LC-ωPBE-D3(BJ)/SMD//B3LYP-D4 run on aqueous-phase reaction of Ge(OH)3-OH with water that breaks the Ge–O bond, 3 additional explicit water molecules, pure water, associative mechanism (remark: this method missed its lab check; in ωB97M-V/SMD it lies below a neighboring minimum, so is no barrier from that side) finished: G(TS2, 2 H transfers) − G(separated reactants) at 25 °C = 60.6 kJ mol⁻¹, Gibbs free energy change at 25 °C from the separated reactants to the third transition state (2 H transfers) = 61.7 kJ mol⁻¹, ΔG‡ of TS4 (Ge–O bond scission) measured from the separated reactants at 25 °C = 38.0 kJ mol⁻¹
LC-ωPBE-D3(BJ)/SMD//B3LYP-D4 run on Si-O scission by HF with HCl (aqueous, SiO2 modeled as the cluster Si(OSiH3)(OH)F-OSiH3), microsolvated by 3 additional H2O, c(preassociated etchant) = 1 mol/L, associative path (remark: this method missed its lab check; in ωB97M-V/SMD it lies below a neighboring minimum, so is no barrier from that side) finished: Gibbs free energy of the second transition state (H transfer) relative to the separated reactants at 25 °C = 40.4 kJ mol⁻¹
r²SCAN-D4/SMD//B3LYP-D4 run on wet-etch step in which HF and H3O⁺ in water jointly break the Si-N bond of the SiCN cluster model SiF3-NHCH3, microsolvated by 3 additional H2O, c(preassociated etchant) = 1 mol/L, associative path (remark: this method missed its lab check; no saddle was found, so a constrained structure stands in for it) finished: ΔG(separated reactants → TS2) for Si–F bond formation with transfer of H at 25 °C = -24.3 kJ mol⁻¹
LC-ωPBE-D3(BJ)/SMD//B3LYP-D4 run on the aqueous cleavage of the W-O bond of WO2(OH)-OWO2OH (a cluster model of WO3) by F⁻, 3 further explicit waters, etchant at 1 mol/L, a path on which the metal first binds the new group (remark: this method missed its lab check; no saddle was found, so a constrained structure stands in for it; includes the metal's uptake of water; the metal may hold too few waters; forms with a further bridge, which can be much lower, were left out) finished: Gibbs energy at 25 °C of the second transition state, where the tungsten–oxygen bond breaks, referenced to infinitely separated reactants = -38.7 kJ mol⁻¹
ωB97M-V/SMD//B3LYP-D4 run on TaO(OH)2-OTaO(OH)2 + 2 HF reaction (aqueous, Ta-O cleavage, Ta2O5 cluster model), 3 additional explicit water molecules, 1 M preassociated etchant, incoming ligand binds to the metal first (remark: this method missed its lab check; includes the metal's uptake of water; the metal may hold too few waters; forms with a further bridge, which can be much lower, were left out) finished: ΔG(separated reactants → TS2) for Ta–F bond formation with transfer of H at 25 °C = -104.5 kJ mol⁻¹, second-intermediate free energy referenced to the free reactants (bond not yet broken, entering group other than water bonded to the metal, 25 °C) = -176.0 kJ mol⁻¹
LC-ωPBE-D3(BJ)/SMD//B3LYP-D4 run on neutral aqueous hydrolysis of Si(OSiH3)F2–OSiH3 (a cluster mimicking SiO2) at the Si–O bond, 6 additional explicit water molecules, pure water, associative mechanism (remark: this method missed its lab check; in ωB97M-V/SMD it lies below a neighboring minimum, so is no barrier from that side) finished: G(TS2, 2 H transfers) − G(separated reactants) at 25 °C = 19.8 kJ mol⁻¹
ωB97M-V/SMD//B3LYP-D4 run on aqueous cleavage of the Si-O bond of Si(OH)2-O in the ring Si(OH)2O(SiH2O)3 (a cluster model of SiO2) by HF2⁻ with NH4⁺, microsolvated by 3 additional H2O, c(preassociated etchant) = 1 mol/L, associative path (remark: this method missed its lab check; in ωB97M-V/SMD it lies below a neighboring minimum, so is no barrier from that side) finished: Gibbs free energy of the second transition state (H transfer) relative to the separated reactants at 25 °C = 36.7 kJ mol⁻¹
ωB97M-V/SMD//B3LYP-D4 run on HF/HCl etching of the Si–O bond of Si(OH)2–O in the cyclic cluster Si(OH)2O(SiH2O)2 modelling strained SiO2, in aqueous solution, microsolvated by 3 additional H2O, c(preassociated etchant) = 1 mol/L, associative path (remark: this method missed its lab check; in ωB97M-V/SMD it lies below a neighboring minimum, so is no barrier from that side; the vibrations don't confirm a saddle) finished: Gibbs free energy of the second transition state (H transfer) relative to the separated reactants at 25 °C = 45.6 kJ mol⁻¹
r²SCAN-D4/SMD//B3LYP-D4 run on OH⁻-mediated scission of the Si–Sb bond in Si(OH)3–SbH2 in water (Si:Sb cluster model), 3 extra explicit H2O, [etchant] = 1 M, associative pathway (remark: this method missed its lab check; in ωB97M-V/SMD it lies below a neighboring minimum, so is no barrier from that side) finished: Gibbs energy at 25 °C of the second transition state, where the silicon–antimony bond breaks, referenced to infinitely separated reactants = 1.8 kJ mol⁻¹
r²SCAN-D4/SMD//B3LYP-D4 run on Ti–N bond cleavage in Ti(OH)3-NHTi(OH)3 (a cluster model of an oxidized titanium nitride surface) by HCl in aqueous solution, 3 additional explicit water molecules, 1 M preassociated etchant, incoming ligand binds to the metal first (remark: this method missed its lab check; no saddle was found, so a constrained structure stands in for it; includes the metal's uptake of water; the metal may hold too few waters; forms with a further bridge, which can be much lower, were left out) finished: Gibbs energy at 25 °C of the second transition state, where the titanium–nitrogen bond breaks, referenced to infinitely separated reactants = -35.6 kJ mol⁻¹
LC-ωPBE-D3(BJ)/SMD//B3LYP-D4 run on HF2⁻-mediated Si–N bond breaking in the SiF3-NHSiH3 cluster model of silicon nitride in water, 2 extra explicit H2O, [etchant] = 1 M, associative pathway (remark: this method missed its lab check; in ωB97M-V/SMD it lies below a neighboring minimum, so is no barrier from that side) finished: Gibbs free energy of the second transition state (H transfer) relative to the separated reactants at 25 °C = -7.8 kJ mol⁻¹, TS3 free energy relative to the reactants at infinite separation (Si-O bond-forming step with H transfer, T = 25 °C) = -2.2 kJ mol⁻¹
ωB97M-V/C-PCM//B3LYP-D4 run on H3PO4-induced splitting of Ge(OH)3-OGe(OH)3 (GeO2 model cluster) at its Ge–O bond under aqueous conditions, cluster-continuum, 1 added explicit waters, etchant at 1 M, addition–elimination via an adduct (remark: this method missed its lab check; in ωB97M-V/SMD it lies below a neighboring minimum, so is no barrier from that side) finished: Gibbs free energy of the second transition state (H transfer) relative to the separated reactants at 25 °C = 7.6 kJ mol⁻¹, ΔG‡ of TS4 (Ge–O bond scission) measured from the separated reactants at 25 °C = 18.2 kJ mol⁻¹
r²SCAN-D4/SMD//B3LYP-D4 run on OH⁻-mediated Si–Ge bond scission in the SiGe model cluster Si(GeH3)(OH)2-GeH3 in water, 2 extra explicit H2O, [etchant] = 1 M, associative pathway (remark: this method missed its lab check; in ωB97M-V/SMD it lies below a neighboring minimum, so is no barrier from that side) finished: Gibbs energy at 25 °C of the second transition state, where the silicon–germanium bond breaks, referenced to infinitely separated reactants = -10.8 kJ mol⁻¹
LC-ωPBE-D3(BJ)/SMD//B3LYP-D4 run on Si-O bond cleavage of cluster Si(CH2CH2CF3)(OH)2-OSiH3 (modelling a low-k film or a silane monolayer) by aqueous H3PO4, 3 extra explicit H2O, [etchant] = 1 M, associative pathway (remark: this method missed its lab check; in ωB97M-V/SMD it lies below a neighboring minimum, so is no barrier from that side) finished: Gibbs energy at 25 °C of the second transition state, where the silicon–oxygen bond breaks, referenced to infinitely separated reactants = 67.8 kJ mol⁻¹
ωB97M-V/SMD//B3LYP-D4 run on HBr-induced splitting of Ti(OH)3-OTi(OH)3 (TiO2 model cluster) at its Ti–O bond under aqueous conditions, 3 additional explicit water molecules, 1 M preassociated etchant, incoming ligand binds to the metal first (remark: this method missed its lab check; no saddle was found, so a constrained structure stands in for it; includes the metal's uptake of water; the metal may hold too few waters; forms with a further bridge, which can be much lower, were left out) finished: Gibbs energy at 25 °C of the second transition state, where the titanium–oxygen bond breaks, referenced to infinitely separated reactants = 16.3 kJ mol⁻¹
PBE0-D3(BJ)/SMD//B3LYP-D4 run on H3PO4-induced splitting of Y(OH)2(H2O)-OY(OH)2(H2O) (Y2O3 model cluster) at its Y–O bond under aqueous conditions, plus 3 explicit H2O, etchant conc. 1 M, route beginning with attachment of the incoming group to the metal (remark: this method missed its lab check; in ωB97M-V/SMD it lies below a neighboring minimum, so is no barrier from that side; includes the metal's uptake of water; the metal may hold too few waters; forms with a further bridge, which can be much lower, were left out) finished: ΔG(separated reactants → TS2) for Y–O bond formation with transfer of H at 25 °C = -126.5 kJ mol⁻¹, free energy of the third transition state (Y-O bond breaking) with respect to the isolated reactants at 25 °C = -124.5 kJ mol⁻¹